| compound | symmetry | system | functional | result | expt. |
|---|---|---|---|---|---|
| NbHfCN | R3m | Zr substitutional on Hf (ZrHf), 25% Zr | r²SCAN | lattice constant a 3.195 Å; lattice constant c 15.71 Å; mean distance from the doped site to its 6 nearest neighbours 2.287 Å; change in volume per atom 0.459 % | - |
| MoTa | Cmmm | Nb substitutional on Mo (NbMo), 12.5% Nb | PBEsol | lattice constant a 3.213 Å; lattice constant b 4.620 Å; lattice constant c 4.454 Å; mean distance from the doped site to its 8 nearest neighbours 2.800 Å; change in volume per atom 0.985 % | - |
| SeS$_2$ (selenium disulphide) | C2 | - | PBE+D3(BJ) | lattice constant a 7.575 Å; lattice constant b 4.031 Å; lattice constant c 4.659 Å; density 3.341 g/cm³; mean distance to the nearest neighbour 2.134 Å; mean distance from Se to its 2 nearest neighbours 2.269 Å | - |
| CoVSi | F$\bar{4}$3m | - | PBE | lattice constant a 5.419 Å; density 5.759 g/cm³; mean distance to the nearest neighbour 2.346 Å; shortest distance between two atoms 2.346 Å | - |
| Ti$_4$Ge$_3$Si$_5$ | C2 | - | r²SCAN | lattice constant a 4.870 Å; lattice constant b 8.385 Å; lattice constant c 8.616 Å | - |
| tetragonal zirconium oxide sulfide | - | - | r²SCAN | lattice constant a 3.601 Å; lattice constant c 6.375 Å; density 5.595 g/cm³; mean distance to the nearest neighbour 2.381 Å; shortest distance between two atoms 2.192 Å | ZrOS (phase not stated): density = 4.87 g/cm³ |
| Ga$_2$AsBi | P3m1 | - | PBE | lattice constant a 4.302 Å; lattice constant c 7.111 Å; density 6.169 g/cm³; mean distance to the nearest neighbour 2.582 Å; shortest distance between two atoms 2.516 Å | - |
| NiPtTi$_2$Si$_4$ | Pm | Bi substitutional on Si (BiSi) (site 2 of 4), 12.5% Bi | PBE | lattice constant a 5.651 Å; lattice constant b 3.652 Å; lattice constant c 6.169 Å; mean distance from the doped site to its 9 nearest neighbours 2.869 Å; change in volume per atom 6.988 % | - |
| InSbSe$_3$ | - | isolated sheet | PBEsol | lattice constant a 3.984 Å; lattice constant b 6.885 Å; mean distance to the nearest neighbour 2.744 Å; height between the outermost atoms 6.526 Å; mean distance from Se to its 3 nearest neighbours 2.779 Å | - |
| diamond-cubic germanium | - | - | PBE | lattice constant a 5.758 Å; density 5.054 g/cm³; mean distance to the nearest neighbour 2.493 Å; mean distance from Ge to its 4 nearest neighbours 2.493 Å | a = 5.65 Å (experimental reference value), density = 5.32 g/cm³ (diamond, 298 K) |
| Co$_2$LaC$_2$ | I4/mmm | - | PBEsol | lattice constant a 3.334 Å; lattice constant c 10.61 Å | - |
| wurtzite zinc(II) sulfide | P6$_3$mc | - | PBE | lattice constant a 3.846 Å; lattice constant c 6.307 Å; density 4.005 g/cm³; mean distance to the nearest neighbour 2.357 Å; shortest distance between two atoms 2.357 Å | a = 3.822, c = 6.26 Å (wurtzite, 300 K), density = 4.09 g/cm³ (wurtzite 2H, X-ray density) |